Calculated properties

wurtzite gallium nitride in P6₃mc, Be-on-Ga substitution adjacent to a Si-on-Ga substitution (Be_Ga–Si_Ga), charge 0, atom: N with 1 Si at 1.75 Å, 2 Ga at 1.98 Å and 1 Be at 2.02 Å, 1.8 Å from the defect by r2SCAN ΔSCF (remark: such values missed their lab check) => N 1s core-electron binding energy shift (ΔCEBE) relative to the pristine lattice 0.01 eV, initial-state term of ΔEB(N 1s) (defective minus perfect crystal) -0.16 eV, final-state term of the N 1s CLS (referenced to the defect-free bulk) 0.17 eV
clean Rh(111), N atom (in a molecule with no bond to the surface; bonded to 2 C and Si) of intact adsorbed SiH3(NiPr2), surface concentration Γ = 1.01 nm⁻² by PBEsol ΔSCF on r2SCAN+rVV10 geometries (remark: not checked against measurements; at best metastable, as a reacted form is lower; the hole is probably overscreened in this small cell) => N 1s CLS (reference: N bonded to 2 C and Si in SiH₃(NiPr₂) gas, WF of the adsorbate-free surface added) -0.60 eV
low-cristobalite SiO₂ (101) facet terminated by single silanols at 4.9/nm², N atom (in C6H17HfN2; bonded to 2 C and Hf; one of 2 alike) of the adsorbed product of the step O-Hf(NEtMe)3* + H2 → O-HfH(NEtMe)2* + HNEtMe (earlier: Hf(NEtMe)4 binds at O-H and loses NEtMe as HNEtMe), surface concentration Γ = 0.61 nm⁻² by r2SCAN ΔSCF on r2SCAN+rVV10 geometries (remark: not checked against measurements; the product may have lower forms) => N 1s core-electron binding energy (CEBE) relative to that of N with 2 C and one Hf as bonded neighbors in the free TEMAH molecule 0.07 eV
AlN(0001) with its top Al layer fully capped by OH and H₂O in a 3:1 ratio, N atom (in NH4, which has no bond to the surface; bonded to 4 H; donating 3 H bonds to O) of reacted NH3 (turned into NH4 (with H from the slab, with no bond to the surface)), surface concentration Γ = 1.00 nm⁻² by HSE06 ΔSCF on r2SCAN+rVV10 geometries (remark: not checked against measurements; the slab has an unscreened polarization field; the surface is metastable, as it has a lower form; other products may be lower) => N 1s CLS relative to N coordinated to 3 H in an isolated NH₃ molecule 0.59 eV
Ru(0001) with 1 ML of H in fcc sites, N atom (in C8H23N2Si; bonded to H, 2 C and Si) of reacted SiH2(NEt2)2 (turned into C8H23N2Si (with H from the slab, on Ru)), surface concentration Γ = 0.63 nm⁻² by RPBE ΔSCF on r2SCAN+rVV10 geometries (remark: not checked against measurements; other products may be lower) => core-level N 1s binding-energy shift (relative to N bonded to 2 C and Si in gaseous SiH2(NEt2)2, after adding the adsorbate-free surface's work function) 2.22 eV
clean (110)-oriented GaAs surface, N atom (bonded to 2 C and Hf, and to Ga of the surface) of intact adsorbed HfCp(NMe2)3, surface concentration Γ = 0.74 nm⁻² by r2SCAN ΔSCF on r2SCAN+rVV10 geometries (remark: not checked against measurements) => N 1s core-level shift (CLS) vs. N bonded to 2 C and Hf in gas-phase CpHf(NMe2)3, averaged over 3 such atoms 0.60 eV, initial-state N 1s binding energy shift vs. N bonded to 2 C and Hf in gas-phase HfCp(NMe2)3, mean of 3 such atoms 2.23 eV, final-state (screening) part of the N 1s shift relative to N bonded to 2 C and Hf in gaseous HfCp(NMe2)3, a mean over 3 such atoms -1.63 eV
HfO₂(-111) (monoclinic, hydroxylated, 2.3 terminal OH nm⁻² + 2.3 bridging OH nm⁻²), N atom (bonded to 2 C and W, and to Hf of the surface; one of 2 alike) of intact adsorbed W(NtBu)2(NMe2)2, surface concentration Γ = 0.57 nm⁻² by HSE06 ΔSCF on r2SCAN+rVV10 geometries (remark: not checked against measurements; at best metastable, as a reacted form is lower) => N 1s core-level shift relative to N bonded to 2 C and W in gas-phase W(NtBu)2(NMe2)2 -0.28 eV
Al₀.₂₅Ga₀.₇₅N coherently grown on (0001)-oriented GaN, N atom (bonded to 1 Al at 1.89 Å and 3 Ga at 1.95 to 1.96 Å; 3.2 Å from the defect's centre; 1.0 Å into the Al0.25Ga0.75N from the interface at the Ga face (0001) of GaN) at an N vacancy (charge 0; spin moment 1 μB; 1.6 Å into the GaN from the interface at the Ga face (0001) of GaN) in a stack by r2SCAN ΔSCF on HSE06 geometries (remark: atoms' shifts narrowly missed their lab check; one small model of the interface; the alloy is an ordered stand-in; the mean of any spin-split line) => ΔBE (N 1s, same atom, with defect minus without) -0.21 eV
Si₂N₂O film on the Si(001) substrate, N atom (bonded to 4 Si at 1.84 to 1.88 Å; 1.8 Å from the defect's centre; 2.9 Å into the amorphous Si2N2O from the interface) at a Si dangling bond (backed by two N and one O) (charge +1; 3.6 Å into the amorphous Si2N2O from the interface) in a stack by HSE06 ΔSCF (remark: atoms' shifts narrowly missed their lab check; one small model of the interface) => ΔBE (N 1s, same atom, with defect minus without) 2.04 eV
clean (100)-oriented MgO surface, N atom (bonded to 2 C and Sn, and to Mg of the surface; one of 3 alike) of intact adsorbed Sn(NMe2)4, surface concentration Γ = 0.71 nm⁻² by PBEsol ΔSCF on r2SCAN+rVV10 geometries (remark: not checked against measurements) => ΔEB(N 1s) vs. gas-phase Sn[N(CH3)2]4 (N bonded to 2 C and Sn) -0.65 eV
a-InGaZnO₄ functionalized with OH at 6.9 groups/nm², N atom (in C8H23N2Si; bonded to 2 C and Si, and to Ga of the surface) of reacted SiH2(NEt2)2 (turned into C8H23N2Si (with H from the slab, on Ga and O)), surface concentration Γ = 0.43 nm⁻² by PBEsol ΔSCF on r2SCAN+rVV10 geometries (remark: not checked against measurements; one small patch, and a learned potential made the glass; the surface is metastable, as it has a lower form; other products may be lower) => N 1s CLS relative to N bonded to 2 C and one Si in free bis(diethylamino)silane 0.10 eV
Si₃N₄ film on the Si(111) substrate, N atom (bonded to 3 Si at 1.69 to 1.77 Å; 3.5 Å from the defect's centre; 0.7 Å into the amorphous Si3N4 from the interface) at an N vacancy (charge +1; 1.2 Å into the amorphous Si3N4 from the interface) in a stack by HSE06 ΔSCF (remark: atoms' shifts narrowly missed their lab check; one small model of the interface; atoms move off their sites) => ΔEB(N 1s) referenced to the average line position inside the a-Si₃N₄ layer without the defect 0.27 eV
Si₃N₄/GaN stack with interfaces on the polar GaN faces, N atom (bonded to 2 Si at 1.63 to 1.65 Å with an angle of 118°; 2.8 Å from the defect's centre; 3.5 Å into the amorphous Si3N4 from the interface at the Ga face (0001) of GaN) at an N vacancy (charge 0; spin moment 1 μB; 5.1 Å into the amorphous Si3N4 from the interface at the Ga face (0001) of GaN) in a stack by r2SCAN ΔSCF on HSE06 geometries (remark: atoms' shifts narrowly missed their lab check; one small model of the interface; the mean of any spin-split line; includes a wider rearrangement of the stack; atoms move off their sites; a lower structure may be missing) => ΔBE (N 1s, same atom, with defect minus without) -2.05 eV
anatase TiO₂(101) fluorinated to 5.2 terminal and 5.2 bridging F per nm², N atom (bonded to 2 C, and to Ti of the surface) of intact adsorbed pyridine, surface concentration Γ = 0.86 nm⁻² by r2SCAN ΔSCF on r2SCAN+rVV10 geometries (remark: not checked against measurements) => N 1s BE shift from N bonded to 2 C in gaseous pyridine 1.46 eV, initial-state part of the N 1s shift (relative to N bonded to 2 C in gaseous pyridine) 3.19 eV, final-state (screening) part of the N 1s shift (relative to N bonded to 2 C in gaseous pyridine) -1.73 eV
β-Si3N4(0001) with 6.0 NH2 and 6.0 NH per nm², N atom (in Cl5H5HfN3Si2; bonded to H, Si and Hf) of the adsorbed product of the step Hf-N-H* + Si2Cl6 → Hf-N-Si(SiCl3)Cl2* + HCl (earlier: HfCl4 binds at N-H and loses Cl as HCl, then NH3 replaces the grafted group's Cl with NH2, releasing HCl (three times); SiCl3 = trichlorosilyl), coverage 0.67 per nm² by r2SCAN ΔSCF on r2SCAN+rVV10 geometries (remark: not checked against measurements; the product may have lower forms) => N 1s CLS relative to N coordinated to 3 H in an isolated NH₃ molecule -5.36 eV, initial-state component of the N 1s binding energy shift with respect to N coordinated by 3 H atoms in gaseous NH₃ -2.12 eV, N 1s final-state shift (screening part only) vs. N bonded to 3 H in NH₃(g) -3.24 eV
SiO₂/Al₀.₂₅Ga₀.₇₅N stack with interfaces on the polar Al₀.₂₅Ga₀.₇₅N faces, N atom (bonded to 1 Al at 1.79 Å and 3 Ga at 1.88 to 2.24 Å; 2.2 Å from the defect's centre; 1.5 Å into the Al0.25Ga0.75N from the interface at the metal face (0001) of Al0.25Ga0.75N) at a Ga dangling bond (backed by three N) (charge -1; 0.2 Å into the Al0.25Ga0.75N from the interface at the metal face (0001) of Al0.25Ga0.75N) in a stack by PBEsol ΔSCF on HSE06 geometries (remark: atoms' shifts narrowly missed their lab check; one small model of the interface) => ΔBE (N 1s, same atom, with defect minus without) -1.16 eV, initial-state contribution to the N 1s core-level shift relative to the same atom without the defect -1.00 eV, final-state relaxation contribution to the N 1s BE shift vs. the same atom with no defect -0.16 eV